First-principles data

Calculations on butanethiol adsorbed on a-SiO₂ surface terminated by 4.1 Si-CH₃ nm⁻² (1.45 nm² cell) with transition-state theory on optB88-vdW//r²SCAN+rVV10 (remark: not checked against measurements; one patch of a glass that a learned potential made; the slab may have a lower form) yield an Arrhenius desorption activation energy of the intact molecule at 250 °C of 0.69 eV, a common logarithm of k_des in s⁻¹ for the molecularly adsorbed species leaving intact at 150 °C of 8.6, a common logarithm of k_des in s⁻¹ for the molecularly adsorbed species leaving intact at 250 °C of 10.1, a common logarithm of k_des in s⁻¹ for the molecularly adsorbed species leaving intact at 350 °C of 11.2 and a common logarithm of k_des in s⁻¹ for the molecularly adsorbed species leaving intact at 450 °C of 11.9.
Calculations on an O atom (bonded to 4 In and 1 Zn at 2.14 to 2.42 Å) in a-InGaZnO₄ (cooling rate 3 K/ps) (defect-free, quenched sample 4) with HSE06 on r²SCAN geometries (remark: such values missed their lab check; a learned potential made the glass) yield a ¹⁷O quadrupole coupling constant (C_Q) of -2.43 MHz.
Calculations on Sc-site Zr at the (111) superlattice intrinsic stacking fault in Al₃Sc (#221) (with a shift of 1/3[-1-12]) with DFT (r2SCAN) yield a Bader charge of Zr at the site nearest the fault plane of 0.90 e, a nearest-neighbour distance of Zr at the site closest to the fault plane of 2.892 Å, a Bader charge of Zr far from the fault of 0.85 e, a distance between Zr and its closest neighboring atom, far from the fault of 2.9 Å and a relaxation volume far from the fault of -0.4 Å3.
With DFT (LDA), we obtain for Hf₀.₅Zr₀.₅O₂ (Pca2₁) doped with Ge at 6.25% of the cation sublattice ((001) film at 0% biaxial strain, one quasi-random Hf15Zr15Ge2O64 cell, uniform polarization reversal with the polar and spacer layers swapping roles) (remark: the same calculation in r2SCAN+rVV10 missed its lab check; real films switch at far lower fields) an intrinsic coercive field from the maximum slope of the switching path, forward of 9.5 MV/cm and a backward intrinsic coercive field (maximum-slope estimate from the switching path) of 8.8 MV/cm.
With r²SCAN on HSE06 geometries, we obtain for Ni on Hf's site in monoclinic HfO2 (P21/c) (charge +1, spin 1/2, about C1 symmetry) (remark: a lower, rearranged state exists; the ground state is unsure) a N↑ − N↓ summed over all Hf atoms of -0.03 electrons, a N↑ − N↓ summed over all Ni atoms of -0.01 electrons and a N↑ − N↓ summed over all O atoms of 1.03 electrons.
Calculations on an Ir interstitial in sapphire (Al₂O₃) (net spin 1 μB at charge 0 and 0 μB at charge -1, in a metastable form at charge 0) with DD-r²SCAN (remark: one charge is never the lowest (negative U); such values missed their lab check) yield a vertical transition energy for radiative electron capture, initial charge state 0 of 2.16 eV, an E_abs for electron photoemission to the conduction band from q = -1 (vertical) of 5.77 eV, a vertical optical emission energy, defect to valence band, charge -1 before capture of 4.38 eV and a vertical optical transition energy for hole ionization at q = 0 of 7.99 eV.
With scalar-relativistic r²SCAN, we obtain for the isolated neutral Cr–Rh diatomic system (lowest electronic state found, classical scattering by the repulsive part of the potential, by centre-of-mass energy) (remark: not checked against measurements) a diffusion cross section at 100 eV of 3.66 Å², a diffusion cross section at 300 eV of 2.38 Å², a diffusion cross section at 1000 eV of 1.36 Å² and a diffusion cross section at 3000 eV of 0.716 Å².
With PBEsol on r²SCAN geometries, we obtain for an additional rhodium atom in the amorphous InGaZnO₄ matrix (charge +2, mean over cells) (remark: not checked against measurements; a learned potential made the glass; charge or spin leaves the guest in some cells; a lower path may be missing) an Em (10 Å, from lowest-energy site) of 3.22 eV.
Calculations on CH₂CH* + O* → C₂H₂* + OH* on Ru(0001) with rev-vdW-DF2 yield a length of the breaking C-H bond in the transition state of 1.50 Å, a transition-state H–O distance for the bond being formed of 1.29 Å, a magnitude of the TS imaginary frequency with the slab atoms held fixed of 1539 cm-1, a Q_ads^TS (Bader, net) of -1.13 e and a zero-point vibrational energy correction to the forward reaction barrier of -0.12 eV.
With r²SCAN+rVV10, we obtain for N₂ on the clean bixbyite Y₂O₃(111) surface (coverage 0.52 per nm², intact) an E_ads (negative for stable adsorption) of -0.30 eV.
Calculations on COH(ads) → OH(ads) + C(ads) on Mo(321) with harmonic transition-state theory on r²SCAN+rVV10//rev-vdW-DF2 (remark: the same calculation in rev-vdW-DF2 missed its lab check on barriers) yield a 200 °C forward rate constant, log10(k/s⁻¹) of 9.8, a 300 °C forward rate constant, log10(k/s⁻¹) of 10.4, a 400 °C forward rate constant, log10(k/s⁻¹) of 10.8 and a common logarithm of the rate constant of the back reaction in s⁻¹ per site, at 300 °C and unit coverages of -6.8.
Calculations on a Hf atom (in Cl3Hf; bonded to 3 Cl, and to 3 Pt of the surface) of the adsorbed product of the step HfCl4 → HfCl3* + Cl* on clean Pt(111) surface (coverage 0.94 per nm²) with r²SCAN ΔSCF on r²SCAN+rVV10 geometries (remark: its lab check passed, but had no case like this; the program warned about the relaxation's electronic state; its calibration, in a metal, may not carry over; the product may have lower forms; less sure for a transition metal in a compound) yield a Hf 4f7/2 core-level binding energy relative to EF (calibrated against one experimental peak) of 15.62 eV.
With rev-vdW-DF2//r²SCAN+rVV10, we obtain for the reaction H(surface) + 1/2 I2(g) → I(surface) + 1/2 H2(g) on I-exchanged Si(111):H (one H per top Si atom) with 5.2 H per nm² converted to I (1.15 nm² cell) (remark: r2SCAN+rVV10 missed its lab check on metals) a mean reaction energy between zero coverage and this coverage of -0.85 eV.
Calculations on an O atom (neighbours Zn at 1.83 Å (which has 3 O), Ga at 1.85 Å (4 O), Zn at 1.95 Å (5 O); 3.45 Å from the defect) at an O vacancy holding one H (charge -1; as H on metal; the missing O was bonded to 1 Ga and 2 Zn; nearest metals Ga at 1.8 Å, Zn at 2.0 Å, Zn at 2.6 Å, Zn at 3.2 Å and Zn at 3.7 Å) in In-Ga-Zn oxide (amorphous, 1:1:2 metal atomic ratio) with DFT (r2SCAN) (remark: not checked against measurements; a learned potential made the glass; it may ionize in a larger cell; metals trap two of the electrons, and in HSE06 such forms are almost never as stable as charge +1; includes a lasting rearrangement of the glass; without the cell's charged background, about 0.2 eV higher per unit of positive charge; with the core hole its sign may differ) yield an initial-state O 1s binding energy relative to the average for oxygen in the defect-free film of -0.11 eV and an O 1s BE shift (initial state only, same atom, defective minus pristine) of 0.48 eV.
With ωB97M-V//ωB97X-D3(BJ), we obtain for the gas-phase dissociation GeMe2Br⁻ → GeMeBr + CH3⁻ (remark: not checked against measurements) an energy change on dissociation at 0 K of 3.77 eV.
Calculations on the isolated neutral Zr–La diatomic system (lowest electronic state found, head-on collision, by centre-of-mass energy) with scalar-relativistic Hartree-Fock (remark: not checked against measurements) yield a r_min at 1000 eV of 0.710 Å and a r_min at 3000 eV of 0.508 Å.